DFT results

With r²SCAN, we obtain for CuPt2S4 (space group P2/m) a volume of 17.9 Å³ per atom.
With r²SCAN, we obtain for ZrTa2N (space group P4/nmm) an energy of formation of -0.95 eV per atom.